Calculated properties

- Pd3SbO8 (space group R-3m), neutral He interstitial, 24-atom cell: PBEsol density of states within about 0.4 eV of the Fermi level 0.491 states/eV per atom
- Sc4RhPd2Ag (space group R-3m): HSE06 theoretical band gap 0.00 eV
- Mo$_{10}$B$_{4}$AsP (space group I422, No. 97): PBEsol theoretical band gap 0.00 eV
- Ga$_{4}$AlN$_{3}$P$_{2}$ (space group C2, No. 5), (100) surface plane, thickness t = 3.8 Å: PBEsol+D3 electron affinity 4.61 eV
- ordered Ba$_{0.5}$Ca$_{0.5}$ (space group P4/nmm, No. 129), (100) surface plane, thickness t = 7.0 Å: PBEsol density of states within about 0.2 eV of the Fermi level 1.558 states/eV per atom
- MgYPd (space group Pnma): r2SCAN lattice constant a 7.149 Å, lattice constant b 4.203 Å, lattice constant c 8.637 Å, density 5.621 g/cm³, mean distance to the nearest neighbour 2.841 Å, shortest distance between two atoms 2.768 Å
- Cd$_{3}$Zn$_{2}$SeTe$_{4}$ (space group Imm2, No. 44): WC theoretical band gap 0.65 eV
- V$_{3}$Mo$_{5}$N$_{8}$ (space group P2/m, No. 10), neutral vanadium on the Mo site (site 1 of 4), cell size N$_{atoms}$ = 32: r2SCAN mean outward shift of the defect site's first shell of neighbours -0.035 Å, largest shift of a host atom 0.131 Å
- IrNiSi$_{4}$ (space group R-3m, No. 166), Zn incorporated on the Si sublattice (4-fold site), 1 in every 16 substituted: rev-vdW-DF2 density of states within about 0.4 eV of the Fermi level 0.275 states/eV per atom
- GdGa3O6 (space group C2/m): PBEsol largest spin moment on one atom 6.776 μB
- CaNb$_{2}$O$_{6}$ (space group C2/m, No. 12), (010) surface plane, thickness t = 5.7 Å: HSE06 theoretical band gap 5.02 eV
- TaRh (space group Pmma, No. 51), (100) surface plane, thickness t = 20.4 Å: PBEsol+SOC density of states within about 0.2 eV of the Fermi level 0.734 states/eV per atom